Calculated properties

crystal  symmetry  system  theory  quadrupole coupling eQVzz/h of ⁷⁵As [MHz]  net spin on the atom (in its Voronoi cell) [electrons]
zinc-blende GaAs  F-43m  zinc replacing gallium next to silicon replacing arsenic, charge -1, spin 1/2, about C3v symmetry, nucleus: As with 4 Ga at 2.45 to 2.46 Å, 8.05 Å from the atom with the most spin, mean of 3 alike  r2SCAN on HSE06 geometries  -3.38  0.013